AM05 run on Ti4Ga5Sn (space group P4/m, tetragonal) finished: D(E) averaged from about 0.4 eV below to about 0.4 eV above EF = 0.558 states/eV per atom
AM05 run on Nb6PtAg (space group Pm-3, cubic), Cu_Pt, 1 of 4 replaced finished: D(E) averaged from about 0.4 eV below to about 0.4 eV above EF = 1.063 states/eV per atom